- zinc-blende gallium arsenide in F-43m, no. 216, O_As-Si_As associate, spin-1/2 center with charge -1 and roughly C1 symmetry: DD-PBE0 on HSE06 geometries (remark: this charge is never the stable one) N↑ − N↓ summed over all As atoms 0.32 electrons, N↑ − N↓ summed over all Ga atoms 0.58 electrons, N↑ − N↓ summed over all O atoms 0.08 electrons, N↑ − N↓ summed over all Si atoms 0.01 electrons
- wurtzite gallium nitride in P6_3mc, no. 186, As_N-Zn_Ga associate, net charge 0, electron spin 1/2, roughly Cs local symmetry: DD-PBE0 on HSE06 geometries N↑ − N↓ summed over all As atoms 0.46 electrons, N↑ − N↓ summed over all Ga atoms 0.06 electrons, N↑ − N↓ summed over all N atoms 0.39 electrons, N↑ − N↓ summed over all Zn atoms 0.10 electrons
- diamond-cubic Ge in Fd-3m, As on Ge's site next to a vacancy of Ge, at the measured lattice, charge -2, spin 1/2, about Cs symmetry: DFT-HSE06 (remark: probably depends on the cell's size; sensitive to the k-mesh) N↑ − N↓ summed over all As atoms 0.01 electrons, N↑ − N↓ summed over all Ge atoms 0.99 electrons
- low quartz (silica), As_Si-Hf_Si associate, spin-1/2 center with charge 0 and roughly C1 symmetry: DD-PBE0 on HSE06 geometries (remark: this charge is never the stable one) N↑ − N↓ summed over all As atoms 0.45 electrons, N↑ − N↓ summed over all Hf atoms 0.00 electrons, N↑ − N↓ summed over all O atoms 0.54 electrons, N↑ − N↓ summed over all Si atoms 0.02 electrons
- diamond (carbon), As_C-C_i associate, net charge +2, electron spin 1/2, roughly Cs local symmetry: PBEsol on HSE06 geometries N↑ − N↓ summed over all As atoms 0.03 electrons, N↑ − N↓ summed over all C atoms 0.97 electrons